Simulation summary

## RuCoNi2 (space group P-6m2), (11-20) surface, 3.8 Å film
DFT (PBEsol) results
theoretical electronic band gap: 0.00 eV

## ordered Sc0.2In0.8N (space group Cm)
DFT (r2SCAN) results
average electron effective mass: 0.15 mₑ

## Y8CSe3S4 (space group R-3m)
DFT (LDA) results
D(E) averaged from about 0.4 eV below to about 0.4 eV above E_F: 0.360 states/eV per atom

## MoCs3O3F3 (space group R3), Nb substituting for Mo, on 1 of 4 sublattice sites
HISS results
theoretical max. energy gap near E_F: 3.750 eV
theoretical energy gap between occupied and unoccupied states: 2.000 eV
total spin magnetic moment of the cell: 1 μ_B
maximum site-projected spin moment: 0.374 μ_B